Calculated properties

crystal  system  functional  remark  In 3d5/2 BE (vs. E_vac of the adsorbate-free surface, one-point calibration to experiment) [eV]
(101) face of alpha-cristobalite SiO2 carrying 4.9 hydroxyls per square nanometre as single silanols  In atom (in C2H6InO3; bonded to 2 O and C, and to 2 O of the surface) of the adsorbed product of the step O-InMe2* + O3 → O-InMe(OOOMe)* (earlier: InMe3 binds at O-H and loses Me as CH4), at a coverage of 0.61/nm²  PBEsol ΔSCF on r²SCAN+rVV10 geometries  its lab check passed, but had no case like this; its calibration, in a metal, may not carry over; the product may have lower forms  450.89